DFT results

- Sn2Zn7Na2As8 (Pmmn, orthorhombic): r2SCAN+rVV10 elongation of the equilibrium shape 1.03, flatness of the equilibrium shape 2.05, share of the equilibrium shape on its main form of face 43 %, mean surface energy of the equilibrium shape 0.60 J/m², formation energy of a 5 nm particle -0.202 eV per atom, sphericity of the equilibrium shape 0.85